yttrium sulfide (Y3S2) [P-3m1, trigonal] by DFT-r2SCAN -> magnetic moment 0.18 μB per atom
rubidium thallium sulfide (Rb5TlS4) [P-42m, tetragonal] by DFT-r2SCAN -> formation energy -0.83 eV per atom